Relaxed structures from a DFT study of interstitial O near the interface of orthorhombic Hf0.5Zr0.5O2(100) on amorphous SiO2

They can include metastable forms and reference structures, such as a clean host or a free molecule. Learned potentials proposed many of the starting structures, and made any amorphous part.

A periodic cell (Hf25O175Si37Zr25, charge -2), relaxed in r2SCAN:
262
Lattice="11.3069 0 0 0.0483 11.343 0 0 0 25.8547" pbc="T T T"
O 9.709 7.986 0.015
O 2.908 6.021 0.148
O 6.78 1.052 0.158
O 4.98 7.651 0.234
O 9.347 1.885 0.301
O 0.376 6.777 0.321
O 7.291 8.838 0.252
O 4.888 4.1 0.407
O 2.506 10.94 0.418
Zr 2.451 1.842 0.955
Zr 9.146 4.116 0.962
Hf 1.128 4.977 0.975
Hf 3.588 9.31 1.125
Zr 11.324 8.6 1.192
Zr 4.662 5.833 1.3
Zr 6.866 10.685 1.297
Hf 10.508 0.588 1.429
Hf 5.929 2.764 1.364
Hf 8.248 7.385 1.403
O 8.839 10.715 1.72
O 4.276 1.568 1.784
O 10.953 3.672 1.825
O 6.62 6.166 1.847
O 1.885 8.427 1.894
O 7.713 3.293 2.426
O 5.35 10.057 2.434
O 0.972 1.057 2.458
O 2.047 3.38 2.451
O 3.206 5.551 2.647
O 8.914 5.588 2.581
O 9.938 7.9 2.558
O 6.504 0.998 2.736
O 4.183 7.876 2.663
O 11.063 10.213 2.68
O 0.716 6.095 2.932
O 5.301 4.003 3.001
O 7.504 8.651 2.957
O 3.041 10.672 3.042
O 9.813 1.589 3.091
Zr 4.63 0.483 3.649
Zr 0.28 2.815 3.632
Zr 2.441 7.303 3.643
Zr 7.077 5.08 3.658
Zr 9.296 9.658 3.733
Hf 7.975 1.778 4.016
Hf 3.438 4.044 4.025
Hf 10.325 6.26 4.026
Hf 5.669 8.557 3.982
Hf 1.281 10.842 3.999
O 3.508 1.949 4.464
O 10.344 4.197 4.499
O 5.833 6.493 4.456
O 1.248 8.754 4.502
O 8.101 11.059 4.512
O 0.52 1.237 5.034
O 7.297 3.505 5.035
O 2.76 5.771 5.12
O 9.574 8.043 5.051
O 5.067 10.298 5.055
O 1.691 3.512 5.241
O 8.489 5.766 5.223
O 6.177 1.244 5.312
O 3.943 8.046 5.258
O 10.727 10.33 5.271
O 6.975 8.765 5.65
O 9.185 1.96 5.728
O 4.686 4.203 5.707
O 0.206 6.478 5.711
O 2.489 11.038 5.725
Zr 2.309 1.759 6.327
Zr 9.099 4.018 6.315
Zr 4.573 6.304 6.297
Zr 0.06 8.581 6.307
Zr 6.861 10.845 6.305
Hf 10.37 0.572 6.633
Hf 8.121 7.363 6.599
Hf 3.652 9.642 6.646
Hf 5.84 2.816 6.666
Hf 1.367 5.085 6.678
O 10.949 3.945 7.147
O 6.421 6.162 7.086
O 1.925 8.527 7.137
O 4.132 1.667 7.226
O 8.68 10.771 7.174
O 0.845 1.039 7.602
O 9.89 7.864 7.635
O 7.603 3.366 7.66
O 3.145 5.609 7.707
O 5.412 10.182 7.697
O 4.287 7.917 7.841
O 11.003 10.15 7.848
O 6.536 1.081 7.944
O 8.743 5.627 7.885
O 1.977 3.342 7.964
O 7.49 8.501 8.239
O 9.772 1.726 8.339
O 0.744 6.218 8.344
O 5.208 3.902 8.396
O 3.072 10.736 8.422
Zr 6.913 5.144 8.934
Zr 2.504 7.396 8.903
Zr 9.157 9.641 8.934
Zr 4.8 0.569 9.041
Zr 0.121 2.861 8.988
Hf 10.217 6.295 9.219
Hf 1.2 10.758 9.163
Hf 7.954 1.849 9.345
Hf 5.694 8.652 9.289
Hf 3.415 4.008 9.386
O 5.73 6.588 9.708
O 1.178 8.695 9.664
O 10.325 4.319 9.806
O 8.382 11.231 9.975
O 0.602 1.168 10.116
O 3.579 1.939 10.085
O 9.596 8.033 10.241
O 7.291 3.601 10.267
O 2.685 5.784 10.275
O 10.708 10.292 10.393
O 5.174 10.368 10.353
O 6.207 1.332 10.548
O 8.371 5.863 10.531
O 3.853 8.157 10.492
O 1.603 3.491 10.659
O 7.205 8.898 10.719
O 9.273 2.165 11.005
O 4.712 4.373 10.998
O 11.311 6.491 11.048
O 2.171 10.801 11.1
Zr 2.119 1.518 11.533
Zr 4.416 6.416 11.479
Zr 0.085 8.595 11.466
Hf 9.959 0.378 11.647
Zr 8.836 4.151 11.716
Hf 8.208 7.454 11.825
Hf 1.207 5.205 11.885
Zr 6.728 10.666 11.903
Hf 5.827 2.858 11.966
O 6.292 6.649 12.27
O 1.778 8.213 12.323
Hf 3.224 9.57 12.423
O 10.792 3.978 12.533
O 8.421 11.256 12.64
O 0.193 1.44 12.658
O 7.466 3.332 12.818
O 2.99 5.807 12.855
O 9.818 8.016 12.941
O 3.297 0.739 13.004
O 10.846 10.201 12.987
O 5.932 1.123 13.076
O 4.448 7.9 13.16
O 7.119 8.844 13.15
O 5.06 10.288 13.24
O 1.825 3.234 13.275
O 8.341 5.707 13.274
Si 0.209 2.854 13.429
O 4.388 3.244 13.406
Si 6.013 7.725 13.534
Si 4.677 0.437 13.825
O 0.79 5.796 13.812
Si 10.268 9.125 14.071
O 2.554 9.831 14.272
Si 3.14 3.429 14.368
Si 2.269 6.074 14.358
Si 7.637 5.71 14.802
O 6.557 6.99 14.846
O 11.014 2.759 14.911
O 0.238 8.584 14.878
O 2.925 4.825 15.155
O 9.149 9.39 15.211
O 2.493 7.381 15.269
Si 1.786 8.848 15.271
O 4.684 0.574 15.437
O 2.824 2.284 15.467
O 6.791 4.56 15.491
O 8.945 6.032 15.702
O 0.641 0.456 15.995
Si 11.202 1.864 16.242
Si 4.119 1.823 16.348
O 5.09 3.093 16.252
O 9.704 1.53 16.721
Si 9.308 9.152 16.827
O 1.693 9.507 16.771
Si 6.291 3.912 17.058
Si 9.7 6.163 17.097
O 7.709 3.125 17.215
O 10.988 5.183 17.201
O 9.986 7.744 17.242
Si 0.649 10.677 17.176
O 0.671 2.784 17.316
O 10.414 10.199 17.364
O 7.824 9.323 17.504
O 3.781 1.47 17.888
Si 8.803 2.222 17.876
O 6.34 5.399 17.872
Si 11.188 3.896 18.185
O 8.879 5.69 18.386
O 0.964 0.09 18.566
O 5.625 3.178 18.634
O 8.097 1.035 18.708
O 9.85 3.142 18.736
Si 7.09 9.024 18.943
Si 7.403 5.908 18.973
Si 4.516 2.191 19.186
O 5.464 9.177 19.167
O 7.326 7.488 19.314
O 0.777 4.328 19.436
O 1.316 6.95 19.696
Si 8.468 0.16 19.999
O 0.523 9.409 20.017
O 7.782 10.063 19.985
Si 0.34 11.004 19.975
O 5.088 0.962 20.112
O 10.096 11.32 20.061
O 3.425 2.856 20.252
O 7.439 5.153 20.397
Si 1.231 5.496 20.412
O 3.067 8.849 20.406
Si 1.543 8.308 20.554
Si 4.677 8.952 20.586
O 2.697 5.229 21.003
O 0.97 0.42 21.206
O 8.066 1.005 21.295
O 5.136 4.43 21.294
Si 3.619 3.982 21.414
O 5.18 7.62 21.366
Si 4.803 0.425 21.61
O 5.052 10.17 21.581
Si 6.642 4.72 21.708
O 0.218 5.588 21.679
O 1.06 8.027 22.086
O 3.331 0.688 22.183
O 7.318 3.384 22.31
Si 7.317 1.782 22.456
Si 1.773 0.715 22.551
O 5.829 1.175 22.619
O 6.563 5.917 22.81
Si 0.48 6.695 22.834
Si 5.484 7.128 22.877
O 3.372 3.682 23.005
O 1.385 2.158 23.179
O 4.13 6.725 23.653
O 10.429 6.803 23.697
O 6.16 8.336 23.743
O 1.457 10.937 23.681
O 8.178 1.47 23.797
O 1.652 6.291 23.85
Si 2.526 2.875 24.129
Si 2.87 6.987 24.674
O 3.329 1.744 24.949
O 2.703 8.509 25.19
Si 7.97 1.911 25.306
Si 10.223 6.443 25.28
Si 5.895 8.704 25.275
Si 1.234 11.093 25.26
O 1.904 3.601 25.497
O 10.72 4.799 25.53
O 7.461 3.406 25.664
O 5.231 10.123 25.691
O 0.635 1.208 25.774
O 8.672 5.892 25.814
O 11.274 10.243 25.849

A periodic cell (Hf25O175Si37Zr25, charge -2), relaxed in r2SCAN:
262
Lattice="11.3069 0 0 0.0483 11.343 0 0 0 25.8547" pbc="T T T"
O 11.188 10.266 0.037
O 6.726 1.067 0.161
O 2.862 5.996 0.17
O 4.931 7.655 0.236
O 7.258 8.839 0.237
O 9.306 1.878 0.266
O 0.338 6.777 0.304
O 4.88 4.123 0.392
O 2.448 10.921 0.373
Zr 9.106 4.127 0.95
Zr 2.421 1.851 0.954
Hf 1.083 4.971 0.951
Hf 3.557 9.312 1.086
Zr 11.303 8.603 1.192
Zr 4.647 5.839 1.305
Zr 6.843 10.694 1.28
Hf 10.469 0.621 1.44
Hf 5.914 2.788 1.363
Hf 8.234 7.409 1.399
O 8.807 10.748 1.726
O 4.258 1.603 1.757
O 10.911 3.686 1.817
O 6.601 6.209 1.846
O 1.865 8.446 1.881
O 0.951 1.105 2.447
O 7.697 3.332 2.425
O 2.032 3.437 2.417
O 5.327 10.095 2.403
O 8.903 5.628 2.578
O 9.917 7.939 2.559
O 6.49 1.037 2.739
O 3.223 5.607 2.681
O 4.163 7.941 2.675
O 11.047 10.248 2.685
O 0.707 6.134 2.926
O 7.493 8.699 2.949
O 5.3 4.051 2.989
O 3.023 10.733 3.007
O 9.794 1.63 3.101
Zr 4.61 0.525 3.63
Zr 0.276 2.876 3.625
Zr 2.434 7.349 3.649
Zr 7.076 5.145 3.666
Zr 9.287 9.714 3.738
Hf 7.959 1.837 4.029
Hf 3.447 4.107 4.039
Hf 10.32 6.323 4.031
Hf 5.666 8.614 3.981
Hf 1.272 10.903 3.987
O 3.507 2.017 4.425
O 10.342 4.263 4.499
O 5.838 6.555 4.458
O 1.259 8.819 4.497
O 8.112 11.125 4.511
O 0.525 1.309 5.009
O 5.083 10.365 5.029
O 7.312 3.59 5.06
O 2.769 5.845 5.14
O 9.593 8.126 5.071
O 1.692 3.588 5.218
O 8.492 5.865 5.226
O 6.211 1.323 5.321
O 3.969 8.107 5.279
O 10.743 10.413 5.276
O 4.706 4.283 5.706
O 0.203 6.551 5.715
O 6.991 8.838 5.667
O 2.502 11.111 5.693
O 9.183 2.047 5.756
Zr 2.329 1.836 6.296
Zr 9.127 4.123 6.322
Zr 4.603 6.376 6.318
Zr 0.087 8.672 6.309
Zr 6.889 10.924 6.312
Hf 10.381 0.667 6.624
Hf 8.156 7.481 6.643
Hf 3.663 9.719 6.638
Hf 5.898 2.909 6.678
Hf 1.386 5.171 6.679
O 4.171 1.763 7.144
O 6.466 6.275 7.109
O 1.944 8.578 7.127
O 10.972 4.002 7.151
O 8.721 10.85 7.153
O 0.839 1.183 7.567
O 5.431 10.266 7.646
O 7.672 3.464 7.731
O 3.169 5.703 7.708
O 9.939 7.996 7.681
O 2.036 3.436 7.907
O 8.813 5.733 7.86
O 4.291 8.018 7.882
O 11.074 10.278 7.851
O 6.551 1.219 7.953
O 7.551 8.594 8.341
O 5.283 4.012 8.396
O 0.771 6.287 8.358
O 3.067 10.859 8.363
O 9.796 1.742 8.457
Zr 6.995 5.236 8.943
Zr 2.514 7.497 8.924
Zr 4.784 0.679 8.962
Zr 0.229 2.928 8.971
Zr 9.282 9.861 8.988
Hf 10.232 6.478 9.232
Hf 1.217 10.901 9.207
Hf 3.458 4.113 9.344
Hf 5.743 8.726 9.293
Hf 7.983 1.905 9.409
O 5.728 6.623 9.678
O 1.21 8.837 9.668
O 10.306 4.365 9.825
O 8.044 11.223 9.828
O 3.606 2.064 9.9
O 0.836 1.335 10.054
O 5.157 10.481 10.234
O 2.776 5.899 10.269
O 9.612 8.244 10.278
O 7.351 3.722 10.431
O 8.458 6.013 10.446
O 10.72 10.57 10.474
O 6.165 1.501 10.631
O 1.662 3.66 10.58
O 3.912 8.239 10.56
O 0.032 6.616 11.013
O 6.945 8.885 10.985
O 4.69 4.329 11.055
O 9.134 2.14 11.247
O 2.364 10.91 11.152
Zr 2.314 1.653 11.495
Zr 9.1 4.273 11.548
Zr 4.516 6.448 11.46
Zr 0.107 8.817 11.471
Zr 6.739 10.957 11.643
Hf 1.289 5.365 11.865
Hf 8.269 7.601 11.892
Hf 5.957 3.073 12.127
O 6.432 6.371 12.192
O 1.821 8.303 12.286
Hf 3.37 9.534 12.325
Hf 9.961 0.613 12.459
O 10.969 4.022 12.478
O 8.445 10.758 12.5
O 0.584 1.584 12.618
O 3.06 5.926 12.846
O 3.657 1.18 12.934
O 9.955 8.173 12.927
O 8.829 5.821 13.037
O 11.078 10.291 13.102
O 5.176 10.445 13.109
O 6.24 1.285 13.158
O 2.065 3.457 13.184
O 7.515 3.823 13.243
O 4.682 7.791 13.205
Si 0.457 2.977 13.436
O 4.687 3.547 13.636
Si 6.147 7.234 13.61
O 7.344 8.265 13.601
Si 4.904 0.581 13.79
O 0.861 5.931 13.798
Si 10.396 9.205 14.119
O 9.93 1.345 14.211
Si 7.856 5.156 14.182
O 2.699 9.929 14.18
Si 2.339 6.209 14.348
Si 3.267 3.617 14.368
O 6.518 6.012 14.654
O 0.351 8.627 14.92
O 0.156 3.015 14.97
O 2.99 4.982 15.185
O 2.627 7.523 15.227
Si 1.91 8.988 15.218
O 9.231 9.516 15.195
O 4.829 0.753 15.419
O 2.92 2.424 15.414
O 8.712 4.965 15.534
Si 10.746 1.722 15.773
O 0.177 0.24 15.911
Si 4.106 1.895 16.358
O 9.275 1.692 16.503
O 9.571 7.303 16.539
O 5.013 3.238 16.607
Si 9.257 8.89 16.702
O 1.803 9.659 16.706
Si 9.425 5.714 16.797
O 10.788 4.935 17.142
Si 0.512 10.569 17.124
O 0.279 2.392 17.209
O 7.424 3.15 17.455
O 7.82 9.079 17.499
O 10.474 9.659 17.458
Si 5.968 3.644 17.844
O 3.645 1.419 17.852
Si 8.628 2.178 17.866
Si 11.051 3.605 18.074
O 8.584 5.561 18.156
O 6.026 5.216 18.275
O 0.856 11.337 18.515
O 8.034 0.893 18.655
O 9.665 3.041 18.77
Si 7.081 8.875 18.951
O 5.483 2.766 19.113
Si 7.327 5.806 19.092
O 5.447 8.961 19.164
Si 4.19 1.832 19.338
O 0.672 4.134 19.306
O 7.363 7.372 19.445
O 1.13 6.785 19.627
Si 8.419 0.056 19.968
O 0.554 9.32 20.043
O 7.699 9.977 19.961
Si 0.289 10.898 19.952
O 4.651 0.494 20.102
O 10.031 11.152 20.087
Si 1.087 5.305 20.306
O 3.046 8.533 20.311
O 3.24 2.62 20.413
O 7.455 5.016 20.495
Si 1.487 8.115 20.493
Si 4.635 8.687 20.564
O 2.586 5.076 20.862
O 0.94 0.374 21.148
O 8.012 0.932 21.246
O 5.025 4.372 21.226
Si 3.514 3.895 21.413
O 5.179 7.379 21.356
O 4.929 9.858 21.649
Si 4.637 0.099 21.676
Si 6.526 4.584 21.739
O 0.161 5.402 21.653
O 1.042 7.836 22.032
O 7.104 3.206 22.327
O 3.235 0.419 22.356
Si 7.208 1.609 22.431
O 5.751 0.916 22.514
Si 1.658 0.624 22.552
Si 0.439 6.531 22.797
O 6.462 5.734 22.885
Si 5.438 6.994 22.91
O 3.305 3.675 23.012
O 1.352 2.104 23.142
O 4.059 6.668 23.666
O 10.393 6.728 23.66
O 6.143 8.21 23.746
O 1.225 10.896 23.68
O 8.066 1.359 23.788
O 1.598 6.175 23.855
Si 2.462 2.836 24.119
Si 2.793 6.933 24.675
O 3.285 1.729 24.942
O 2.633 8.464 25.166
Si 7.922 1.897 25.282
Si 10.188 6.441 25.261
Si 5.866 8.677 25.255
Si 1.14 11.095 25.267
O 1.845 3.58 25.474
O 10.678 4.794 25.518
O 7.437 3.404 25.63
O 5.199 10.105 25.631
O 0.59 1.223 25.776
O 8.637 5.904 25.811
O 9.688 7.989 25.846

A periodic cell (Hf25O175Si37Zr25), relaxed in r2SCAN:
262
Lattice="11.3069 0 0 0.0483 11.343 0 0 0 25.8547" pbc="T T T"
O 9.685 8.001 0.007
O 11.185 10.277 0.03
O 6.729 1.073 0.161
O 2.876 6.011 0.177
O 4.943 7.65 0.224
O 7.262 8.843 0.244
O 9.306 1.891 0.284
O 0.34 6.787 0.321
O 4.875 4.12 0.397
O 2.445 10.922 0.368
Zr 9.111 4.13 0.946
Hf 1.09 4.978 0.946
Zr 2.421 1.85 0.952
Hf 3.557 9.304 1.058
Zr 11.296 8.616 1.192
Zr 4.649 5.84 1.303
Zr 6.835 10.695 1.271
Hf 10.466 0.62 1.436
Hf 5.91 2.785 1.36
Hf 8.231 7.408 1.4
O 8.8 10.747 1.734
O 4.253 1.599 1.769
O 10.917 3.69 1.819
O 6.601 6.204 1.853
O 1.864 8.45 1.875
O 7.691 3.328 2.427
O 2.03 3.424 2.433
O 5.318 10.091 2.397
O 0.942 1.099 2.454
O 8.901 5.619 2.578
O 9.914 7.936 2.56
O 6.485 1.029 2.744
O 3.213 5.596 2.673
O 4.163 7.925 2.655
O 11.04 10.246 2.684
O 0.705 6.129 2.931
O 5.291 4.041 2.997
O 7.485 8.691 2.957
O 3.013 10.73 3.02
O 9.789 1.626 3.107
Zr 4.599 0.517 3.619
Zr 0.265 2.865 3.618
Zr 2.426 7.34 3.622
Zr 7.066 5.127 3.652
Zr 9.274 9.708 3.725
Hf 7.951 1.824 4.021
Hf 3.433 4.091 4.024
Hf 10.312 6.311 4.015
Hf 5.652 8.601 3.96
Hf 1.262 10.895 3.981
O 3.499 1.999 4.448
O 10.332 4.25 4.506
O 5.824 6.542 4.46
O 1.243 8.805 4.492
O 8.097 11.112 4.523
O 0.512 1.295 5.024
O 5.07 10.349 5.029
O 7.298 3.569 5.059
O 2.756 5.828 5.13
O 9.574 8.105 5.058
O 1.682 3.569 5.227
O 8.474 5.844 5.217
O 6.188 1.307 5.337
O 3.946 8.097 5.259
O 10.719 10.396 5.273
O 4.691 4.265 5.713
O 0.189 6.534 5.715
O 6.966 8.822 5.669
O 2.483 11.094 5.709
O 9.171 2.029 5.758
Zr 2.313 1.816 6.288
Zr 9.112 4.098 6.303
Zr 4.578 6.362 6.287
Zr 0.08 8.645 6.276
Zr 6.86 10.902 6.294
Hf 10.37 0.647 6.612
Hf 8.129 7.442 6.595
Hf 3.659 9.696 6.615
Hf 5.867 2.893 6.666
Hf 1.372 5.149 6.661
O 6.436 6.246 7.103
O 1.935 8.574 7.125
O 4.147 1.749 7.183
O 10.959 3.984 7.152
O 8.685 10.849 7.176
O 0.83 1.144 7.588
O 9.899 7.971 7.649
O 7.634 3.447 7.721
O 3.154 5.673 7.701
O 5.412 10.25 7.663
O 8.783 5.71 7.843
O 11.041 10.234 7.833
O 2.006 3.407 7.934
O 4.286 7.999 7.864
O 6.54 1.174 7.988
O 0.757 6.277 8.342
O 7.52 8.583 8.328
O 9.774 1.762 8.432
O 5.246 3.97 8.418
O 3.071 10.837 8.372
Zr 6.942 5.24 8.918
Zr 2.511 7.457 8.887
Zr 9.228 9.759 8.897
Zr 4.753 0.665 8.972
Zr 0.184 2.91 8.953
Hf 1.226 10.85 9.149
Hf 10.215 6.445 9.187
Hf 5.706 8.727 9.296
Hf 7.942 1.945 9.36
Hf 3.429 4.069 9.354
O 1.203 8.787 9.644
O 5.697 6.635 9.683
O 10.286 4.374 9.798
O 3.559 1.998 10.009
O 8.291 11.293 9.993
O 0.676 1.251 10.089
O 9.607 8.184 10.248
O 2.737 5.859 10.263
O 5.154 10.485 10.268
O 7.301 3.717 10.406
O 8.41 6.006 10.411
O 10.72 10.418 10.382
O 6.195 1.475 10.639
O 1.63 3.577 10.62
O 3.895 8.242 10.55
O 4.675 4.341 11.047
O 11.33 6.579 11.006
O 7.02 8.963 10.952
O 2.243 10.847 11.115
O 9.162 2.219 11.177
Zr 2.181 1.578 11.531
Zr 9.027 4.306 11.498
Zr 4.456 6.445 11.462
Zr 0.154 8.694 11.455
Hf 9.964 0.409 11.709
Zr 6.738 10.975 11.695
Hf 1.247 5.292 11.849
Hf 8.246 7.585 11.854
Hf 5.873 3.055 12.104
O 6.395 6.418 12.162
O 1.852 8.255 12.297
Hf 3.358 9.563 12.326
O 10.912 4.054 12.397
O 0.299 1.446 12.575
O 8.453 11.076 12.629
O 3.026 5.799 12.856
O 9.914 8.182 12.904
O 3.447 0.886 12.975
O 8.779 5.811 13.015
O 10.986 10.337 12.977
O 6.067 1.278 13.144
O 5.204 10.373 13.123
O 7.387 3.842 13.229
O 4.619 7.773 13.197
Si 0.101 2.845 13.342
O 1.781 3.24 13.296
O 4.423 3.347 13.529
Si 6.111 7.274 13.582
O 7.309 8.309 13.556
Si 4.796 0.489 13.799
O 0.795 5.876 13.775
Si 10.36 9.273 14.042
O 9.904 2.496 14.147
Si 7.789 5.165 14.155
O 2.727 9.851 14.212
Si 2.276 6.098 14.334
Si 3.067 3.457 14.37
O 6.474 6.048 14.627
O 0.331 8.713 14.849
O 11.136 2.723 15.037
O 2.841 4.834 15.183
O 2.563 7.406 15.213
Si 1.909 8.891 15.197
O 9.236 9.597 15.163
O 4.757 0.664 15.424
O 2.814 2.307 15.494
O 8.662 4.974 15.502
O 0.41 0.224 16.023
Si 11.109 1.655 16.364
Si 4.084 1.821 16.369
O 5.041 3.144 16.521
O 9.537 7.324 16.453
Si 9.238 8.913 16.645
O 9.55 1.498 16.686
Si 9.405 5.739 16.727
O 1.836 9.473 16.734
O 10.793 4.946 17.036
Si 0.599 10.4 17.187
O 7.499 3.044 17.291
O 0.577 2.589 17.414
O 7.816 9.127 17.444
O 10.489 9.62 17.427
Si 6.037 3.567 17.725
O 3.669 1.39 17.883
Si 8.675 2.143 17.89
O 6.113 5.142 18.123
O 8.655 5.554 18.132
Si 11.066 3.797 18.157
O 0.912 11.266 18.523
O 8.014 0.936 18.716
O 9.716 3.074 18.729
Si 7.089 8.895 18.906
O 5.564 2.746 19.034
Si 7.34 5.788 19.005
O 5.476 9.058 19.188
Si 4.259 1.845 19.343
O 7.306 7.358 19.304
O 0.636 4.346 19.361
O 1.275 6.912 19.705
O 7.813 9.926 19.923
Si 8.436 0.045 19.995
Si 0.313 10.941 19.994
O 10.068 11.277 20.03
O 4.731 0.537 20.142
O 0.522 9.365 20.146
O 3.294 2.656 20.382
O 7.471 5.033 20.419
Si 1.159 5.447 20.389
O 3.083 8.749 20.402
Si 1.557 8.239 20.6
Si 4.692 8.794 20.609
O 2.631 5.095 20.916
O 0.965 0.459 21.145
O 5.079 4.355 21.192
O 7.989 0.84 21.301
Si 3.568 3.901 21.423
O 5.18 7.436 21.351
Si 4.689 0.16 21.723
Si 6.58 4.599 21.693
O 0.185 5.528 21.681
O 5.071 9.933 21.703
O 1.125 7.926 22.132
O 7.216 3.236 22.258
O 3.253 0.417 22.352
Si 7.236 1.643 22.448
Si 1.685 0.663 22.564
O 5.741 1.047 22.568
O 6.5 5.757 22.826
Si 0.47 6.617 22.855
Si 5.463 7.007 22.893
O 3.381 3.669 23.021
O 1.394 2.145 23.146
O 4.09 6.658 23.656
O 10.411 6.792 23.689
O 6.171 8.207 23.744
O 1.225 10.929 23.672
O 8.095 1.394 23.798
O 1.619 6.179 23.884
Si 2.51 2.856 24.129
Si 2.832 6.936 24.675
O 3.306 1.732 24.955
O 2.662 8.47 25.153
Si 5.879 8.675 25.248
Si 7.927 1.91 25.293
Si 10.191 6.455 25.276
Si 1.137 11.108 25.261
O 1.875 3.593 25.481
O 10.684 4.805 25.518
O 7.435 3.414 25.639
O 5.207 10.104 25.622
O 0.591 1.235 25.78
O 8.64 5.91 25.813
